First-principles data

With r²SCAN ΔSCF, we obtain for an O atom (neighbours Zn at 1.96 Å (which has 4 O), Zn at 2.02 Å (3 O), Zn at 2.09 Å (4 O), In at 2.23 Å (6 O); 2.58 Å from the defect) at interstitial H (charge -1; as H on metal; nearest metals Zn at 1.6 Å, Zn at 1.7 Å, Zn at 2.7 Å, In at 2.9 Å and Zn at 3.2 Å) in In-Zn-O in the amorphous phase (In:Zn at. ratio 1:3) (remark: not checked against measurements; a learned potential made the glass; usually not the lowest form at this charge; includes a lasting rearrangement of the glass; without the cell's charged background, about 0.2 eV higher per unit of positive charge) a core-level O 1s binding-energy shift (relative to its element's mean in the defect-free film) of -0.33 eV.
With r²SCAN ΔSCF on HSE06 geometries, we obtain for an O atom (bonded to 1 Si at 1.80 Å and 2 Hf at 2.03 to 2.12 Å; 3.4 Å from the defect's centre; at the interface) at an O vacancy (charge -2; 3.4 Å into the monoclinic HfO2 from the interface) in a stack of monoclinic HfO2(001) on amorphous SiO2 (remark: atoms' shifts narrowly missed their lab check; one small model of the interface) a core-level O 1s binding-energy shift (relative to the same atom without the defect) of -0.05 eV.
Calculations on an O dopant on a Se site paired with a Ta dopant on a W site (O(Se)–Ta(W)) in 2H-WSe2 (2H polytype, at the measured lattice, charge -1, atom: O with 2 W at 2.07 Å and 1 Ta at 2.08 Å, part of the defect) with r²SCAN ΔSCF (remark: such values missed their lab check) yield a core-level O 1s binding-energy shift (relative to O on Se's site at charge 0) of -0.56 eV, an initial-state part of the O 1s shift (relative to O on Se's site at charge 0) of -0.64 eV and a final-state (screening) part of the O 1s shift (relative to O on Se's site at charge 0) of 0.08 eV.
With LAK ΔSCF on r²SCAN geometries, we obtain for a hydroxyl's O at interstitial H (charge -1; with two electrons trapped on metals) in amorphous In-Ga-Zn oxide (In:Ga:Zn = 2:3:1) (remark: a learned potential made the glass; without the cell's charged background, about 0.2 eV higher per unit of positive charge; some sites may ionize in a larger cell; some sites aren't minima in HSE06; some sites include a lasting rearrangement of the glass; most sites are probably less stable than at charge +1) a core-level O 1s binding-energy shift (relative to its element's mean in the defect-free film, mean over 34 sites) of 1.01 eV, a core-level O 1s binding-energy shift (relative to its element's mean in the defect-free film, lowest of 34 sites) of 0.03 eV, a core-level O 1s binding-energy shift (relative to its element's mean in the defect-free film, highest of 34 sites) of 2.38 eV, a core-level O 1s binding-energy shift (relative to its element's mean in the defect-free film, mean over the 3 sites where it's bonded to 2 Ga) of 1.35 eV, a core-level O 1s binding-energy shift (relative to its element's mean in the defect-free film, mean over the 6 sites where it's bonded to 2 In and 1 Ga) of 1.54 eV and a core-level O 1s binding-energy shift (relative to its element's mean in the defect-free film, mean over the 4 sites where it's bonded to 2 In and 1 Zn) of 0.74 eV.
With HSE06 ΔSCF, we obtain for an O atom (bonded to 1 Si at 1.62 Å and 1 As at 1.90 Å with an angle of 119°; bonded to the added As; 0.8 Å into the amorphous Si3N4 from the interface) at a Si dangling bond (backed by two N and one O) with As in place of the Si (charge -2; at the interface) in a stack of SiO2 on Si3N4 (remark: atoms' shifts narrowly missed their lab check; one small model of the interface) a core-level O 1s binding-energy shift (relative to the same atom without the defect) of -2.64 eV.
Calculations on an O atom (bonded to 2 Si at 1.60 to 1.63 Å with an angle of 158°; 3.5 Å from the defect's centre; 1.0 Å into the Si from the interface) at a Si dangling bond (backed by three Si, a model of the Pb1 centre) with added O (charge 0; spin moment 1 μB; 0.6 Å into the Si from the interface) in a stack of SiO2/Si(001) with PBEsol ΔSCF on HSE06 geometries (remark: atoms' shifts narrowly missed their lab check; one small model of the interface; the mean of any spin-split line; the defect has rebonded away from its first site; includes this model's interface dipole) yield a core-level O 1s binding-energy shift (relative to the mean line inside the amorphous SiO2 without the defect) of -1.47 eV.
Calculations on an O atom (neighbours Ga at 1.84 Å (which has 4 O), Ga at 1.89 Å (4 O), Ga at 1.95 Å (5 O); 2.71 Å from the defect) at an O vacancy (charge 0; the missing O was bonded to 3 Ga; nearest metals Ga at 1.5 Å, Ga at 1.8 Å, Ga at 2.4 Å, Ga at 2.9 Å and In at 3.6 Å) in In-Ga-O in the amorphous phase (In:Ga at. ratio 1:5) with HSE06 ΔSCF on r²SCAN geometries (remark: not checked against measurements; a learned potential made the glass) yield a core-level O 1s binding-energy shift (relative to its element's mean in the defect-free film) of 1.04 eV.
Calculations on an O atom (neighbours Zn at 1.98 Å (which has 3 O), Zn at 1.99 Å (4 O), Zn at 2.02 Å (4 O), In at 2.30 Å (6 O); 2.33 Å from the defect) at an O vacancy holding one H (charge +1; as H on metal; the missing O was bonded to 4 Zn; nearest metals Zn at 1.9 Å, Zn at 1.9 Å, Zn at 1.9 Å, Zn at 2.2 Å and Ga at 3.4 Å) in amorphous In-Ga-Zn-O (In:Ga:Zn = 5:1:6) with LAK ΔSCF on r²SCAN geometries (remark: not checked against measurements; a learned potential made the glass; without the cell's charged background, about 0.2 eV higher per unit of positive charge) yield a core-level O 1s binding-energy shift (relative to its element's mean in the defect-free film) of 0.46 eV.
Calculations on an O atom (in OH; bonded to H, and to Si of the surface; donating an H bond to O; one of 2 alike) of reacted H2O2 (split into 2 × OH (on Si)) on H-terminated Si(110) (one H per top-layer Si atom) (0.80 nm⁻² coverage) with r²SCAN ΔSCF on r²SCAN+rVV10 geometries (remark: not checked against measurements; other products may be lower) yield a core-level O 1s binding-energy shift (relative to O bonded to H and O in gaseous H2O2) of -4.46 eV, an initial-state part of the O 1s shift (relative to O bonded to H and O in gaseous H2O2) of -1.20 eV and a final-state (screening) part of the O 1s shift (relative to O bonded to H and O in gaseous H2O2) of -3.26 eV.
Calculations on an O atom (of a hydroxyl; neighbours In at 2.18 Å (which has 6 O), In at 2.23 Å (5 O), In at 2.32 Å (5 O); H at 0.998 Å; 1.0 Å from the defect) at interstitial H (charge +1; as a hydroxyl; nearest metals In at 2.6 Å, Ga at 2.7 Å, In at 2.7 Å, In at 2.9 Å and In at 3.0 Å) in amorphous In-Ga-Zn-O (In:Ga:Zn = 3:1:1) with HSE06 ΔSCF on r²SCAN geometries (remark: a learned potential made the glass; without the cell's charged background, about 0.2 eV higher per unit of positive charge) yield a core-level O 1s binding-energy shift (relative to its element's mean in the defect-free film) of 1.74 eV.
With HSE06 ΔSCF on r²SCAN geometries, we obtain for an O atom (neighbours Ga at 1.87 Å (which has 3 O), Ga at 1.88 Å (5 O), Ga at 1.98 Å (5 O); 3.06 Å from the defect) at an O vacancy (charge 0; the missing O was bonded to 3 Ga; nearest metals Ga at 1.4 Å, Ga at 1.6 Å, Ga at 2.0 Å, Zn at 3.4 Å and Ga at 3.5 Å) in Ga-Zn-O in the amorphous phase (Ga:Zn at. ratio 2:1) (remark: not checked against measurements; a learned potential made the glass) a core-level O 1s binding-energy shift (relative to its element's mean in the defect-free film) of -0.55 eV.
With LAK ΔSCF on r²SCAN geometries, we obtain for an O atom (neighbours Zn at 1.99 Å (which has 4 O), Zn at 2.02 Å (5 O), In at 2.09 Å (5 O), In at 2.11 Å (6 O); 2.61 Å from the defect) at an O vacancy holding one H (charge +1; as H on metal; the missing O was bonded to 1 In and 2 Ga; nearest metals Ga at 1.6 Å, Ga at 2.8 Å, In at 2.8 Å, In at 2.9 Å and Zn at 3.2 Å) in amorphous In-Ga-Zn-O (In:Ga:Zn = 1:2:1) (remark: not checked against measurements; a learned potential made the glass; without the cell's charged background, about 0.2 eV higher per unit of positive charge) a core-level O 1s binding-energy shift (relative to its element's mean in the defect-free film) of -0.44 eV.
With PBEsol ΔSCF on r²SCAN+rVV10 geometries, we obtain for an O atom (bonded to H and C, and to Zn of the surface; donating an H bond to S) of intact adsorbed EtOH on bare zinc-blende ZnS(110) (0.82 nm⁻² coverage) (remark: not checked against measurements) a core-level O 1s binding-energy shift (relative to O bonded to H and C in gaseous EtOH) of -0.19 eV.
Calculations on a Hf dopant on a Ga site paired with an In dopant on a Ga site (Hf(Ga)–In(Ga)) in β-Ga2O3 (space group C2/m) (charge +1, on the Ga site with 6 O at 1.94 to 2.07 Å, atom: O with 2 Ga at 1.88 to 2.12 Å, 1 Hf at 2.15 Å and 1 In at 2.19 Å, 2.1 Å from the defect) with r²SCAN ΔSCF (remark: such values missed their lab check) yield a core-level O 1s binding-energy shift (relative to the same site in the perfect crystal) of 0.42 eV, a core-level O 1s binding-energy shift (relative to the mean over O's sites in the perfect crystal) of 0.52 eV, an initial-state part of the O 1s shift (relative to the same site in the perfect crystal) of 0.40 eV and a final-state (screening) part of the O 1s shift (relative to the same site in the perfect crystal) of 0.02 eV.
With HSE06 ΔSCF on r²SCAN+rVV10 geometries, we obtain for an O atom (in C6H14O2Ti; bonded to C and Ti) of the adsorbed product of the step O-H* + O-Ti(OiPr)3* → (O)2Ti(OiPr)2* + iPrOH (earlier: Ti(OiPr)4 binds at O-H and loses OiPr as iPrOH) on HfO2(-111) (monoclinic, hydroxylated, 2.3 terminal OH nm⁻² + 2.3 bridging OH nm⁻²) (0.76 nm⁻² coverage) (remark: not checked against measurements; the product may have lower forms) a core-level O 1s binding-energy shift (relative to O bonded to C and Ti in gaseous Ti(OiPr)4) of -0.11 eV.
Calculations on an O atom (neighbours In at 2.12 Å (which has 5 O), In at 2.19 Å (4 O), In at 2.33 Å (5 O), Zn at 2.37 Å (4 O); 2.43 Å from the defect) at an O vacancy (charge +2; the missing O was bonded to 3 In; nearest metals In at 2.3 Å, In at 2.5 Å, In at 2.8 Å, In at 3.2 Å and In at 3.2 Å) in amorphous In-Zn oxide (In:Zn = 5:1) with HSE06 ΔSCF on r²SCAN geometries (remark: not checked against measurements; a learned potential made the glass; without the cell's charged background, about 0.2 eV higher per unit of positive charge) yield a core-level O 1s binding-energy shift (relative to its element's mean in the defect-free film) of 1.14 eV.